Simulation summary

1. gaseous CF2=C=CF2, name: tetrafluoroallene: G0W0@ωB97X-D3(BJ)//ωB97X-D3(BJ) (remark: not checked against measurements) binding energy of occupied level 6 counted down from the HOMO, degenerate levels counted once 20.3 eV, binding energy of occupied level 7 counted down from the HOMO, degenerate levels counted once 20.9 eV, binding energy of occupied level 8 counted down from the HOMO, degenerate levels counted once 21.9 eV, binding energy of occupied level 9 counted down from the HOMO, degenerate levels counted once 24.3 eV, binding energy of occupied level 10 counted down from the HOMO, degenerate levels counted once 26.4 eV, binding energy of occupied level 11 counted down from the HOMO, degenerate levels counted once 38.8 eV